Simulation summary

r2SCAN+rVV10 run on HfCl₄ adsorbed on the clean Ru(0001) surface, molecular adsorption, coverage 0.99 nm⁻² finished: shortest bond length between an Hf atom of the adsorbate and an Ru atom of the surface = 2.54 Å, shortest bond length between an Cl atom of the adsorbate and an Ru atom of the surface = 2.45 Å, largest-magnitude change in Hf-Cl bond length on adsorption (signed) = 0.221 Å
rev-vdW-DF2 run on HfCp(NMe2)3 adsorbed on bare RuAl(110), molecular adsorption, coverage 1.00 nm⁻² (remark: partly dissociated, with a bond stretched by over 18%; at best metastable, as a reacted form is lower in r2SCAN+rVV10) finished: shortest bond length between an Hf atom of the adsorbate and an Ru atom of the surface = 2.88 Å